## Y$_{2}$TiCoSi$_{2}$ (yttrium titanium cobalt silicide) (P$\bar{4}$m2, No. 115)
PBEsol+SOC results
density of electronic states g(E) within roughly 0.2 eV on either side of the Fermi level: 0.999 states/eV per atom
largest atomic spin magnetic moment: 0.199 μB
maximum absolute m$_{orb}$ over all atomic sites: 0.004 μB